DFT results

Within a learned potential, on a structure that the potential relaxed and DFT didn't, Zr4N5 (Cmmm, no. 65) is found to have a mean atomic volume of the structure optimised with a machine-learned potential and not with DFT of 14.18 A^3/atom, an E_f (MLIP energy and geometry, not DFT-relaxed) of -1.622 eV/atom and a ΔE_MLIP vs. competing phases (MLIP-relaxed, not DFT-relaxed) of 121 meV atom⁻¹.

Within a learned potential, on a structure that the potential relaxed and DFT didn't, Ca4TiSn3 (I4/mcm) is found to have a mean atomic volume of the structure optimised with a machine-learned potential and not with DFT of 27.26 A^3/atom, an E_f (MLIP energy and geometry, not DFT-relaxed) of -0.625 eV/atom and a ΔE_MLIP vs. competing phases (MLIP-relaxed, not DFT-relaxed) of 32 meV atom⁻¹.

Within a learned potential, on a structure that the potential relaxed and DFT didn't, GeTa4S4 (P4/mcc, no. 124) is found to have a mean atomic volume of the structure optimised with a machine-learned potential and not with DFT of 18.15 A^3/atom, an E_f (MLIP energy and geometry, not DFT-relaxed) of -0.714 eV/atom and a ΔE_MLIP vs. competing phases (MLIP-relaxed, not DFT-relaxed) of 311 meV atom⁻¹.

Sc6Mg5Si4 (Immm) was studied in a learned potential, on a structure that the potential relaxed and DFT didn't, where its mean atomic volume of the structure optimised with a machine-learned potential and not with DFT equals 20.67 A^3/atom, its E_f (MLIP energy and geometry, not DFT-relaxed) equals -0.351 eV/atom and its ΔE_MLIP vs. competing phases (MLIP-relaxed, not DFT-relaxed) equals 179 meV atom⁻¹.

Within a learned potential, on a structure that the potential relaxed and DFT didn't, Y4C3 (I-43d, no. 220) is found to have a mean atomic volume of the structure optimised with a machine-learned potential and not with DFT of 17.05 A^3/atom, an E_f (MLIP energy and geometry, not DFT-relaxed) of -0.421 eV/atom and a ΔE_MLIP vs. competing phases (MLIP-relaxed, not DFT-relaxed) of 25 meV atom⁻¹.

Mo2PtN (P63/mmc) was studied in a learned potential, on a structure that the potential relaxed and DFT didn't, where its mean atomic volume of the structure optimised with a machine-learned potential and not with DFT equals 12.55 A^3/atom, its E_f (MLIP energy and geometry, not DFT-relaxed) equals -0.280 eV/atom and its ΔE_MLIP vs. competing phases (MLIP-relaxed, not DFT-relaxed) equals 127 meV atom⁻¹.

SrSc2Hf2N5 (C2/m) was studied in a learned potential, on a structure that the potential relaxed and DFT didn't, where its mean atomic volume of the structure optimised with a machine-learned potential and not with DFT equals 12.48 A^3/atom, its E_f (MLIP energy and geometry, not DFT-relaxed) equals -1.790 eV/atom and its ΔE_MLIP vs. competing phases (MLIP-relaxed, not DFT-relaxed) equals 93 meV atom⁻¹.

RhPdInBi (Cmcm, no. 63) was studied in a learned potential, on a structure that the potential relaxed and DFT didn't, where its mean atomic volume of the structure optimised with a machine-learned potential and not with DFT equals 18.55 A^3/atom, its E_f (MLIP energy and geometry, not DFT-relaxed) equals -0.358 eV/atom and its ΔE_MLIP vs. competing phases (MLIP-relaxed, not DFT-relaxed) equals 83 meV atom⁻¹.